Simulation summary

gaseous MoFCl2, name: dichlorofluoromolybdenum; r²SCAN-D4//ωB97X-D3(BJ) (remark: not checked against measurements); vertical ionization potential: 9.11 eV; adiabatic IP: 8.88 eV; vertical electron affinity: 1.22 eV; adiabatic electron affinity: 1.99 eV; first VDE of the corresponding monoanion: 2.76 eV